First-principles data

At the r2SCAN+rVV10 level, KS6 in P1, triclinic shows a magnetic moment of 0.00 μB/atom.
According to r²SCAN, CaPbW2O8 in I-4, tetragonal has a magnetic moment of 0.00 μB/atom.
At the r²SCAN level, LiAu7 in I4/mmm, tetragonal shows a magnetic moment of 0.00 μB/atom.
At the r2SCAN+rVV10 level, KGa2RuO6 in Cmcm, orthorhombic shows a magnetic moment of 0.00 μB/atom.
At the r²SCAN level, TaFeOsAl in F-43m, cubic shows a magnetic moment of 0.00 μB/atom.
According to r2SCAN+rVV10, Ca2Bi10O17 in P1, triclinic has a magnetic moment of 0.00 μB/atom.
According to r2SCAN+U, La2CoHfO6 in C2/m, monoclinic has a magnetic moment of 0.00 μB/atom.
At the r2SCAN+U level, Ba2CaLaFe4O10 in Pmmm, orthorhombic shows a magnetic moment of 0.00 μB/atom.
According to HSE06, Ga23Ge2As12P11 in P3m1, trigonal has a magnetic moment of 0.00 μB/atom.
According to r²SCAN, PrNdF6 in P321, trigonal (remark: 4f moments left out) has a magnetic moment of 0.00 μB/atom.
According to r²SCAN, Ti6VMnC8 in P2/m, monoclinic has a magnetic moment of 0.00 μB/atom.
At the r²SCAN level, LiAg3O4 in Pm-3n, cubic shows a magnetic moment of 0.00 μB/atom.
According to r²SCAN, Ti6WN8 in Fm-3m, cubic has a magnetic moment of 0.00 μB/atom.
According to r2SCAN+rVV10, Rh4PdCu4Zn7Ge2 in P4/mmm, tetragonal has a magnetic moment of 0.00 μB/atom.
At the r2SCAN+rVV10 level, arsenic tritelluride in C2, monoclinic shows a magnetic moment of 0.00 μB/atom.
According to r2SCAN+rVV10, NiAs-type platinum monobismuthide has a magnetic moment of 0.00 μB/atom.